Crystal	Symmetry	Case	Theory	Remark	Result
Co3FeGe	Cmcm, no. 63	-	DFT (LDA)	-	net magnetic moment 1.2 μB/atom
Co3Fe	Pm-3m, no. 221	-	hybrid DFT (HSE06)	-	net magnetic moment 2.2 μB/atom
pyrite-type N2Si	-	Rh-on-Si substitution, sublattice concentration 1/16	DSH	-	calculated widest gap near the Fermi level 3.780 eV; calculated gap between filled and empty levels 1.741 eV; net spin moment of the cell 1 μB; largest spin moment on one atom 0.589 μB
IrS4Sn	P2/m, no. 10	-	HSE06+D3(BJ)	doubtful: the cells may differ in a second way, such as a distortion that only some of them made, so their differences needn't come from the stated change	calculated band gap 0.0 eV
S4SnZr	C2/c, no. 15	free-standing 2D crystal, layer number N = 1	rev-vdW-DF2	-	ionization energy 6.9 eV
CuScSe4Zr	Imma, no. 74	Ti-on-Sc substitution, sublattice concentration 1/4	DFT-PBEsol	-	substitution energy 1.3 eV
AlIn7P8	Fmm2, no. 42	neutral P on the In site (site 1 of 3), supercell of 32 atoms	TM	-	calculated gap between filled and empty levels 0.000 eV
O3SbY	R3m, no. 160	-	hybrid DFT (HSE06)	-	calculated band gap 4.8 eV